Simulation summary

1. MoCuK2F6 in P21/c: r2SCAN+U (remark: the magnetic order is undecided) magnetization M 0.30 μB/atom
2. Bi2Ca2Ra in Pnma: r2SCAN+rVV10 magnetization M 0.00 μB/atom
3. ZrCl in P-3m1: r2SCAN+rVV10 (remark: the magnetic order is undecided) maximum on-site magnetic moment 0.07 μ_B, net magnetization 0.04 T, absolute spin polarisation at the Fermi level 39 %, energetic preference for ferromagnetism over the lowest-lying alternative ordering 3 meV per magnetic atom
4. Ru4Mg5Ce in P4/m: r2SCAN atomic volume 16.7 A^3/atom
5. RbVF3 in P63/mmc: HSE06 theoretical band-gap energy 4.04 eV
6. PbSnF8 in C2/m: r2SCAN formation enthalpy -2.31 eV per atom
7. RhCa2H5 in P4/nmm: r2SCAN formation enthalpy -0.68 eV per atom
8. V9Si6N2 in P312, no spin: r2SCAN theoretical band-gap energy 0.00 eV